Task: estimate the DFT (PBEsol) result for Co9NiIr2 (P-62m).
Answer: energy of mixing from Co3Ni and Co3Ir in the P-6m2 structure -30.21 meV/atom, Poisson's ratio (Hill average) 0.285, longitudinal speed of sound in a polycrystal 5.902 km/s, transverse speed of sound in a polycrystal 3.235 km/s and elastic Debye temperature 481.0 K